First-principles data

Q: What does r2SCAN meta-GGA give for Cu3V(PO4)4 in No. 6?
A: The saturation magnetic polarisation Js is 0.087 T and the spin polarization at EF is -100 %.